Relaxed structures from a DFT study of atomic F adsorbed on Ir(111) precovered with 5.8 O per nm²

They can include metastable forms and reference structures, such as a clean host or a free molecule. Learned potentials proposed many of the starting structures, and made any amorphous part.

A slab (FIr96O6), relaxed in rev-vdW-DF2 with the first 64 atoms held:
103
Lattice="10.9144 0 0 -5.4572 9.4522 0 0 0 27.5" pbc="T T F"
Ir 1.364 0.788 6
Ir 4.093 0.788 6
Ir 6.822 0.788 6
Ir 9.55 0.788 6
Ir 0 3.151 6
Ir 2.729 3.151 6
Ir 5.457 3.151 6
Ir 8.186 3.151 6
Ir -1.364 5.514 6
Ir 1.364 5.514 6
Ir 4.093 5.514 6
Ir 6.822 5.514 6
Ir -2.729 7.877 6
Ir 0 7.877 6
Ir 2.729 7.877 6
Ir 5.457 7.877 6
Ir 0 0 8.228
Ir 2.729 0 8.228
Ir 5.457 0 8.228
Ir 8.186 0 8.228
Ir -1.364 2.363 8.228
Ir 1.364 2.363 8.228
Ir 4.093 2.363 8.228
Ir 6.822 2.363 8.228
Ir -2.729 4.726 8.228
Ir 0 4.726 8.228
Ir 2.729 4.726 8.228
Ir 5.457 4.726 8.228
Ir -4.093 7.089 8.228
Ir -1.364 7.089 8.228
Ir 1.364 7.089 8.228
Ir 4.093 7.089 8.228
Ir 0 1.575 10.456
Ir 2.729 1.575 10.456
Ir 5.457 1.575 10.456
Ir 8.186 1.575 10.456
Ir -1.364 3.938 10.456
Ir 1.364 3.938 10.456
Ir 4.093 3.938 10.456
Ir 6.822 3.938 10.456
Ir -2.729 6.301 10.456
Ir 0 6.301 10.456
Ir 2.729 6.301 10.456
Ir 5.457 6.301 10.456
Ir -4.093 8.665 10.456
Ir -1.364 8.665 10.456
Ir 1.364 8.665 10.456
Ir 4.093 8.665 10.456
Ir 1.364 0.788 12.684
Ir 4.093 0.788 12.684
Ir 6.822 0.788 12.684
Ir 9.55 0.788 12.684
Ir 0 3.151 12.684
Ir 2.729 3.151 12.684
Ir 5.457 3.151 12.684
Ir 8.186 3.151 12.684
Ir -1.364 5.514 12.684
Ir 1.364 5.514 12.684
Ir 4.093 5.514 12.684
Ir 6.822 5.514 12.684
Ir -2.729 7.877 12.684
Ir 0 7.877 12.684
Ir 2.729 7.877 12.684
Ir 5.457 7.877 12.684
Ir 0 9.449 14.845
Ir -1.364 2.374 14.896
Ir 1.358 2.363 14.919
Ir 4.101 2.352 14.887
Ir 6.829 2.358 14.919
Ir -2.722 4.724 14.902
Ir 0 4.712 14.923
Ir 2.729 4.726 14.873
Ir 5.446 4.728 14.928
Ir -4.088 7.088 14.87
Ir -1.36 7.08 14.926
Ir 1.367 7.096 14.888
Ir 4.103 7.086 14.94
Ir -5.453 9.45 14.87
Ir 2.737 9.432 14.906
Ir -2.729 9.45 14.933
Ir 2.697 1.537 17.111
Ir -0.011 1.574 17.121
Ir 5.491 1.569 17.117
Ir 8.173 1.595 17.11
Ir -1.374 3.928 17.128
Ir 4.093 3.906 17.127
Ir 6.799 3.866 17.115
Ir -2.681 6.306 17.132
Ir -0.024 6.296 17.111
Ir 2.709 6.314 17.132
Ir -1.4 8.637 17.122
Ir -4.051 8.683 17.145
Ir 1.343 8.661 17.118
Ir 1.328 3.887 17.199
Ir 5.396 6.237 17.21
Ir 4.022 8.63 17.213
O 9.527 0.846 18.433
O 2.777 3.084 18.447
O 6.891 5.453 18.401
O 1.341 5.558 18.433
O 5.527 7.903 18.419
O -0.043 9.444 18.427
F -1.396 3.926 19.082

A slab (FIr96O6), relaxed in rev-vdW-DF2 with the first 64 atoms held:
103
Lattice="10.9144 0 0 -5.4572 9.4522 0 0 0 27.5" pbc="T T F"
Ir 1.364 0.788 6
Ir 4.093 0.788 6
Ir 6.822 0.788 6
Ir 9.55 0.788 6
Ir 0 3.151 6
Ir 2.729 3.151 6
Ir 5.457 3.151 6
Ir 8.186 3.151 6
Ir -1.364 5.514 6
Ir 1.364 5.514 6
Ir 4.093 5.514 6
Ir 6.822 5.514 6
Ir -2.729 7.877 6
Ir 0 7.877 6
Ir 2.729 7.877 6
Ir 5.457 7.877 6
Ir 0 0 8.228
Ir 2.729 0 8.228
Ir 5.457 0 8.228
Ir 8.186 0 8.228
Ir -1.364 2.363 8.228
Ir 1.364 2.363 8.228
Ir 4.093 2.363 8.228
Ir 6.822 2.363 8.228
Ir -2.729 4.726 8.228
Ir 0 4.726 8.228
Ir 2.729 4.726 8.228
Ir 5.457 4.726 8.228
Ir -4.093 7.089 8.228
Ir -1.364 7.089 8.228
Ir 1.364 7.089 8.228
Ir 4.093 7.089 8.228
Ir 0 1.575 10.456
Ir 2.729 1.575 10.456
Ir 5.457 1.575 10.456
Ir 8.186 1.575 10.456
Ir -1.364 3.938 10.456
Ir 1.364 3.938 10.456
Ir 4.093 3.938 10.456
Ir 6.822 3.938 10.456
Ir -2.729 6.301 10.456
Ir 0 6.301 10.456
Ir 2.729 6.301 10.456
Ir 5.457 6.301 10.456
Ir -4.093 8.665 10.456
Ir -1.364 8.665 10.456
Ir 1.364 8.665 10.456
Ir 4.093 8.665 10.456
Ir 1.364 0.788 12.684
Ir 4.093 0.788 12.684
Ir 6.822 0.788 12.684
Ir 9.55 0.788 12.684
Ir 0 3.151 12.684
Ir 2.729 3.151 12.684
Ir 5.457 3.151 12.684
Ir 8.186 3.151 12.684
Ir -1.364 5.514 12.684
Ir 1.364 5.514 12.684
Ir 4.093 5.514 12.684
Ir 6.822 5.514 12.684
Ir -2.729 7.877 12.684
Ir 0 7.877 12.684
Ir 2.729 7.877 12.684
Ir 5.457 7.877 12.684
Ir -1.356 2.375 14.897
Ir 1.354 2.366 14.919
Ir 4.093 2.359 14.872
Ir 6.837 2.369 14.905
Ir -2.712 4.723 14.9
Ir 2.728 4.73 14.87
Ir 5.445 4.729 14.921
Ir -4.09 7.09 14.871
Ir -1.365 7.071 14.918
Ir 1.367 7.086 14.871
Ir 4.102 7.091 14.944
Ir -2.727 9.447 14.918
Ir 0 9.447 14.872
Ir 2.728 9.432 14.916
Ir -5.454 9.451 14.869
Ir 0.009 4.728 14.963
Ir 2.743 1.508 17.119
Ir -0.008 1.567 17.115
Ir 5.495 1.585 17.051
Ir 8.138 1.578 17.118
Ir -1.368 3.924 17.128
Ir 4.103 3.892 17.119
Ir 6.816 3.871 17.118
Ir -2.729 6.283 17.119
Ir 2.74 6.298 17.144
Ir -1.404 8.684 17.124
Ir 1.34 8.681 17.129
Ir 1.344 3.862 17.192
Ir 5.397 6.222 17.202
Ir -0.065 6.298 17.194
Ir 4.006 8.634 17.206
Ir -4.028 8.691 17.15
O 9.523 0.851 18.425
O 2.789 3.062 18.441
O 6.871 5.441 18.425
O 1.394 5.519 18.411
O 5.529 7.906 18.39
O -0.034 7.954 18.445
F -1.396 3.905 19.081

A slab (FIr96O6), relaxed in rev-vdW-DF2 with the first 64 atoms held:
103
Lattice="10.9144 0 0 -5.4572 9.4522 0 0 0 27.5" pbc="T T F"
Ir 1.364 0.788 6
Ir 4.093 0.788 6
Ir 6.822 0.788 6
Ir 9.55 0.788 6
Ir 0 3.151 6
Ir 2.729 3.151 6
Ir 5.457 3.151 6
Ir 8.186 3.151 6
Ir -1.364 5.514 6
Ir 1.364 5.514 6
Ir 4.093 5.514 6
Ir 6.822 5.514 6
Ir -2.729 7.877 6
Ir 0 7.877 6
Ir 2.729 7.877 6
Ir 5.457 7.877 6
Ir 0 0 8.228
Ir 2.729 0 8.228
Ir 5.457 0 8.228
Ir 8.186 0 8.228
Ir -1.364 2.363 8.228
Ir 1.364 2.363 8.228
Ir 4.093 2.363 8.228
Ir 6.822 2.363 8.228
Ir -2.729 4.726 8.228
Ir 0 4.726 8.228
Ir 2.729 4.726 8.228
Ir 5.457 4.726 8.228
Ir -4.093 7.089 8.228
Ir -1.364 7.089 8.228
Ir 1.364 7.089 8.228
Ir 4.093 7.089 8.228
Ir 0 1.575 10.456
Ir 2.729 1.575 10.456
Ir 5.457 1.575 10.456
Ir 8.186 1.575 10.456
Ir -1.364 3.938 10.456
Ir 1.364 3.938 10.456
Ir 4.093 3.938 10.456
Ir 6.822 3.938 10.456
Ir -2.729 6.301 10.456
Ir 0 6.301 10.456
Ir 2.729 6.301 10.456
Ir 5.457 6.301 10.456
Ir -4.093 8.665 10.456
Ir -1.364 8.665 10.456
Ir 1.364 8.665 10.456
Ir 4.093 8.665 10.456
Ir 1.364 0.788 12.684
Ir 4.093 0.788 12.684
Ir 6.822 0.788 12.684
Ir 9.55 0.788 12.684
Ir 0 3.151 12.684
Ir 2.729 3.151 12.684
Ir 5.457 3.151 12.684
Ir 8.186 3.151 12.684
Ir -1.364 5.514 12.684
Ir 1.364 5.514 12.684
Ir 4.093 5.514 12.684
Ir 6.822 5.514 12.684
Ir -2.729 7.877 12.684
Ir 0 7.877 12.684
Ir 2.729 7.877 12.684
Ir 5.457 7.877 12.684
Ir 0.005 0.002 14.868
Ir 5.458 0.002 14.872
Ir 1.36 2.342 14.92
Ir -1.363 2.373 14.898
Ir 4.095 2.359 14.871
Ir 6.822 2.359 14.914
Ir -2.715 4.718 14.9
Ir -0.002 4.72 14.935
Ir 2.728 4.723 14.87
Ir 5.449 4.729 14.927
Ir -4.088 7.092 14.868
Ir -1.379 7.091 14.92
Ir 1.363 7.087 14.871
Ir 4.111 7.098 14.933
Ir 2.73 9.435 14.92
Ir 2.739 0.003 14.951
Ir -0.012 1.574 17.12
Ir 5.517 1.596 17.144
Ir 8.126 1.578 17.12
Ir -1.343 3.94 17.112
Ir 4.067 3.941 17.12
Ir 6.808 3.862 17.121
Ir 1.35 3.954 17.112
Ir -2.726 6.279 17.119
Ir 0.024 6.257 17.108
Ir 2.722 6.288 17.067
Ir 1.368 8.623 17.125
Ir -4.078 8.662 17.143
Ir 2.639 1.552 17.209
Ir 5.405 6.241 17.207
Ir -1.42 8.578 17.208
Ir 4.03 8.631 17.21
O 4.162 0.817 18.386
O 9.513 0.863 18.425
O 2.699 3.208 18.45
O 6.876 5.428 18.419
O 0.045 7.804 18.446
O 5.503 7.892 18.435
F -1.372 3.923 19.069

A slab (FIr96O6), relaxed in rev-vdW-DF2 with the first 64 atoms held:
103
Lattice="10.9144 0 0 -5.4572 9.4522 0 0 0 27.5" pbc="T T F"
Ir 1.364 0.788 6
Ir 4.093 0.788 6
Ir 6.822 0.788 6
Ir 9.55 0.788 6
Ir 0 3.151 6
Ir 2.729 3.151 6
Ir 5.457 3.151 6
Ir 8.186 3.151 6
Ir -1.364 5.514 6
Ir 1.364 5.514 6
Ir 4.093 5.514 6
Ir 6.822 5.514 6
Ir -2.729 7.877 6
Ir 0 7.877 6
Ir 2.729 7.877 6
Ir 5.457 7.877 6
Ir 0 0 8.228
Ir 2.729 0 8.228
Ir 5.457 0 8.228
Ir 8.186 0 8.228
Ir -1.364 2.363 8.228
Ir 1.364 2.363 8.228
Ir 4.093 2.363 8.228
Ir 6.822 2.363 8.228
Ir -2.729 4.726 8.228
Ir 0 4.726 8.228
Ir 2.729 4.726 8.228
Ir 5.457 4.726 8.228
Ir -4.093 7.089 8.228
Ir -1.364 7.089 8.228
Ir 1.364 7.089 8.228
Ir 4.093 7.089 8.228
Ir 0 1.575 10.456
Ir 2.729 1.575 10.456
Ir 5.457 1.575 10.456
Ir 8.186 1.575 10.456
Ir -1.364 3.938 10.456
Ir 1.364 3.938 10.456
Ir 4.093 3.938 10.456
Ir 6.822 3.938 10.456
Ir -2.729 6.301 10.456
Ir 0 6.301 10.456
Ir 2.729 6.301 10.456
Ir 5.457 6.301 10.456
Ir -4.093 8.665 10.456
Ir -1.364 8.665 10.456
Ir 1.364 8.665 10.456
Ir 4.093 8.665 10.456
Ir 1.364 0.788 12.684
Ir 4.093 0.788 12.684
Ir 6.822 0.788 12.684
Ir 9.55 0.788 12.684
Ir 0 3.151 12.684
Ir 2.729 3.151 12.684
Ir 5.457 3.151 12.684
Ir 8.186 3.151 12.684
Ir -1.364 5.514 12.684
Ir 1.364 5.514 12.684
Ir 4.093 5.514 12.684
Ir 6.822 5.514 12.684
Ir -2.729 7.877 12.684
Ir 0 7.877 12.684
Ir 2.729 7.877 12.684
Ir 5.457 7.877 12.684
Ir 0.003 -0.001 14.866
Ir 2.718 0.005 14.932
Ir 1.383 2.37 14.926
Ir 4.109 2.354 14.902
Ir 6.811 2.367 14.921
Ir 9.538 2.372 14.93
Ir -2.714 4.719 14.898
Ir 0.006 4.709 14.925
Ir 2.731 4.73 14.868
Ir 5.447 4.732 14.926
Ir -4.088 7.087 14.866
Ir -1.363 7.086 14.913
Ir 1.362 7.107 14.902
Ir 4.09 7.068 14.919
Ir -0.001 9.449 14.87
Ir 2.745 9.441 14.889
Ir -0.032 1.571 17.066
Ir 8.217 1.555 17.101
Ir -1.365 3.9 17.122
Ir 4.106 3.945 17.135
Ir 6.813 3.934 17.099
Ir -2.67 6.311 17.137
Ir 2.707 6.327 17.124
Ir -0.034 6.356 17.123
Ir -1.389 8.578 17.13
Ir -4.114 8.674 17.118
Ir 1.395 8.669 17.115
Ir 4.106 8.651 17.106
Ir 2.66 1.541 17.2
Ir 5.502 1.61 17.197
Ir 1.348 3.905 17.19
Ir 5.391 6.266 17.222
O 4.089 0.689 18.401
O 6.907 5.496 18.415
O 1.315 5.572 18.419
O 6.914 0.753 18.461
O 2.78 3.17 18.456
O 5.452 7.934 18.457
F -1.373 3.943 19.078
